Computed values

compound, symmetry, system, theory, remark, result, measured
MgGe(BO3)2, R-3, temperature: 300, Boltzmann equation in r2SCAN, -, "mean lattice thermal conductivity at 300 K by the Boltzmann equation in r2SCAN 18.78 W/(m K); lattice thermal conductivity in r2SCAN at 300 K in the worst direction 12.8 W/(m K); ratio of the best direction's lattice thermal conductivity to the worst's at 300 K by the Boltzmann equation in r2SCAN 1.70; mean width of the phonons, as a share of their frequency, at 300 K by the Boltzmann equation in r2SCAN 0.75 %; share of the lattice thermal conductivity that is tunnelling between modes at 300 K by the Boltzmann equation in r2SCAN 1.52 %", -
Sn(OH)N, Cmc21, temperature: 300, Boltzmann equation in r2SCAN+rVV10, -, "mean lattice thermal conductivity at 300 K by the Boltzmann equation in r2SCAN 32.81 W/(m K); lattice thermal conductivity in r2SCAN with dispersion forces at 300 K in the worst direction 7.85 W/(m K); ratio of the best direction's lattice thermal conductivity to the worst's at 300 K by the Boltzmann equation in r2SCAN 5.79; mean width of the phonons, as a share of their frequency, in r2SCAN with dispersion forces at 300 K 1.1 %; share of the lattice thermal conductivity that is tunnelling between modes at 300 K by the Boltzmann equation in r2SCAN 0.47 %", -
Cs2AgIn3Te6, C2/c, temperature: 300, Boltzmann equation in r2SCAN, -, "mean lattice thermal conductivity at 300 K by the Boltzmann equation in r2SCAN 0.24 W/(m K); lattice thermal conductivity in its worst direction at 300 K by the Boltzmann equation in r2SCAN 0.19 W/(m K); ratio of the best direction's lattice thermal conductivity to the worst's at 300 K by the Boltzmann equation in r2SCAN 1.47; mean width of the phonons, as a share of their frequency, in r2SCAN at 300 K 6.7 %; share of the lattice thermal conductivity that is tunnelling between modes in r2SCAN at 300 K 53 %", -
BS, P63/mmc, temperature: 300, Boltzmann equation in r2SCAN+rVV10, -, "mean lattice thermal conductivity at 300 K by the Boltzmann equation in r2SCAN 162.15 W/(m K); mean width of the phonons, as a share of their frequency, in r2SCAN with dispersion forces at 300 K 0.3 %; share of the lattice thermal conductivity that is tunnelling between modes at 300 K by the Boltzmann equation in r2SCAN 0.04 %", -
MgCdSb2, P212121, temperature: 300, Boltzmann equation in r2SCAN, -, "mean lattice thermal conductivity at 300 K by the Boltzmann equation in r2SCAN 1.86 W/(m K); lattice thermal conductivity in its worst direction at 300 K by the Boltzmann equation in r2SCAN 1.69 W/(m K); ratio of the best direction's lattice thermal conductivity to the worst's at 300 K by the Boltzmann equation in r2SCAN 1.20; mean width of the phonons, as a share of their frequency, at 300 K by the Boltzmann equation in r2SCAN 2.60 %; share of the lattice thermal conductivity that is tunnelling between modes at 300 K by the Boltzmann equation in r2SCAN 5.00 %", -
AgGaGeSiP4, I-4, "temperature: 300, grain: 50", Boltzmann equation in r2SCAN, -, "mean lattice thermal conductivity at 300 K by the Boltzmann equation in r2SCAN 18.02 W/(m K); lattice thermal conductivity in its worst direction at 300 K by the Boltzmann equation in r2SCAN 16.26 W/(m K); ratio of the best direction's lattice thermal conductivity to the worst's at 300 K by the Boltzmann equation in r2SCAN 1.16; mean width of the phonons, as a share of their frequency, at 300 K by the Boltzmann equation in r2SCAN 0.78 %; share of the lattice thermal conductivity that is tunnelling between modes at 300 K by the Boltzmann equation in r2SCAN 0.40 %; mean lattice thermal conductivity in r2SCAN at 300 K in grains of 50 nm 4.4 W/(m K)", -
CaSiTeO6, P312, temperature: 300, Boltzmann equation in r2SCAN, -, "mean lattice thermal conductivity at 300 K by the Boltzmann equation in r2SCAN 13.41 W/(m K); lattice thermal conductivity in its worst direction at 300 K by the Boltzmann equation in r2SCAN 6.01 W/(m K); ratio of the best direction's lattice thermal conductivity to the worst's at 300 K by the Boltzmann equation in r2SCAN 2.85; mean width of the phonons, as a share of their frequency, at 300 K by the Boltzmann equation in r2SCAN 0.90 %; share of the lattice thermal conductivity that is tunnelling between modes at 300 K by the Boltzmann equation in r2SCAN 1.00 %", -
MgAl2SnP4, I-4, "temperature: 300, grain: 20", Boltzmann equation in r2SCAN, -, "mean lattice thermal conductivity at 300 K by the Boltzmann equation in r2SCAN 24.77 W/(m K); lattice thermal conductivity in its worst direction at 300 K by the Boltzmann equation in r2SCAN 22.36 W/(m K); ratio of the best direction's lattice thermal conductivity to the worst's at 300 K by the Boltzmann equation in r2SCAN 1.16; mean width of the phonons, as a share of their frequency, at 300 K by the Boltzmann equation in r2SCAN 0.48 %; share of the lattice thermal conductivity that is tunnelling between modes at 300 K by the Boltzmann equation in r2SCAN 0.36 %; mean lattice thermal conductivity in r2SCAN at 300 K in grains of 20 nm 4.4 W/(m K)", -
calcite-type GaBO3, -, temperature: 300, Boltzmann equation in r2SCAN, -, "mean lattice thermal conductivity at 300 K by the Boltzmann equation in r2SCAN 17.11 W/(m K); lattice thermal conductivity in r2SCAN at 300 K in the worst direction 16.9 W/(m K); ratio of the best direction's lattice thermal conductivity to the worst's at 300 K by the Boltzmann equation in r2SCAN 1.03; mean width of the phonons, as a share of their frequency, at 300 K by the Boltzmann equation in r2SCAN 1.09 %; share of the lattice thermal conductivity that is tunnelling between modes at 300 K by the Boltzmann equation in r2SCAN 2.10 %", -
Zn3Ga4N6, Pnnm, temperature: 300, Boltzmann equation in r2SCAN, -, "mean lattice thermal conductivity at 300 K by the Boltzmann equation in r2SCAN 39.90 W/(m K); lattice thermal conductivity in r2SCAN at 300 K in the worst direction 15.11 W/(m K); ratio of the lattice thermal conductivity in r2SCAN at 300 K in the best direction to that in the worst 3.7; mean width of the phonons, as a share of their frequency, in r2SCAN at 300 K 0.4 %; share of the lattice thermal conductivity that is tunnelling between modes at 300 K by the Boltzmann equation in r2SCAN 0.51 %", -
GaSiCN, P3m1, temperature: 300, Boltzmann equation in r2SCAN, -, "mean lattice thermal conductivity at 300 K by the Boltzmann equation in r2SCAN 205.57 W/(m K); lattice thermal conductivity in r2SCAN at 300 K in the worst direction 174.7 W/(m K); ratio of the best direction's lattice thermal conductivity to the worst's at 300 K by the Boltzmann equation in r2SCAN 1.27; mean width of the phonons, as a share of their frequency, at 300 K by the Boltzmann equation in r2SCAN 0.25 %; share of the lattice thermal conductivity that is tunnelling between modes at 300 K by the Boltzmann equation in r2SCAN 0.02 %", -
SnGe2Te3, P3m1, -, Boltzmann equation in r2SCAN+rVV10, without scattering by electrons, mean lattice thermal conductivity at 300 K by the Boltzmann equation in r2SCAN 1.38 W/(m K), -
ordered Cd0.5Zn0.5I2, P-43n, temperature: 300, Boltzmann equation in r2SCAN, -, "mean lattice thermal conductivity at 300 K by the Boltzmann equation in r2SCAN 0.20 W/(m K); lattice thermal conductivity in its worst direction at 300 K by the Boltzmann equation in r2SCAN 0.20 W/(m K); ratio of the best direction's lattice thermal conductivity to the worst's at 300 K by the Boltzmann equation in r2SCAN 1.00; mean width of the phonons, as a share of their frequency, in r2SCAN at 300 K 5.1 %; share of the lattice thermal conductivity that is tunnelling between modes in r2SCAN at 300 K 36 %", -
ZnGeN2, I-42d, temperature: 300, Boltzmann equation in r2SCAN, -, "mean lattice thermal conductivity at 300 K by the Boltzmann equation in r2SCAN 64.13 W/(m K); lattice thermal conductivity in its worst direction at 300 K by the Boltzmann equation in r2SCAN 61.56 W/(m K); ratio of the best direction's lattice thermal conductivity to the worst's at 300 K by the Boltzmann equation in r2SCAN 1.13; mean width of the phonons, as a share of their frequency, at 300 K by the Boltzmann equation in r2SCAN 0.65 %; share of the lattice thermal conductivity that is tunnelling between modes at 300 K by the Boltzmann equation in r2SCAN 0.51 %", -
scheelite HfGeO4, -, temperature: 300, Boltzmann equation in r2SCAN, -, "mean lattice thermal conductivity at 300 K by the Boltzmann equation in r2SCAN 12.39 W/(m K); lattice thermal conductivity in its worst direction at 300 K by the Boltzmann equation in r2SCAN 9.65 W/(m K); ratio of the best direction's lattice thermal conductivity to the worst's at 300 K by the Boltzmann equation in r2SCAN 1.43; mean width of the phonons, as a share of their frequency, at 300 K by the Boltzmann equation in r2SCAN 1.08 %; share of the lattice thermal conductivity that is tunnelling between modes at 300 K by the Boltzmann equation in r2SCAN 3.01 %", -
wulfenite (PbMoO4), -, temperature: 300, Boltzmann equation in r2SCAN, -, "mean lattice thermal conductivity at 300 K by the Boltzmann equation in r2SCAN 1.33 W/(m K); lattice thermal conductivity in its worst direction at 300 K by the Boltzmann equation in r2SCAN 1.19 W/(m K); ratio of the best direction's lattice thermal conductivity to the worst's at 300 K by the Boltzmann equation in r2SCAN 1.17; mean width of the phonons, as a share of their frequency, at 300 K by the Boltzmann equation in r2SCAN 4.67 %; share of the lattice thermal conductivity that is tunnelling between modes at 300 K by the Boltzmann equation in r2SCAN 24.84 %", thermal conductivity 1.5 W/(m K) (same along a and c)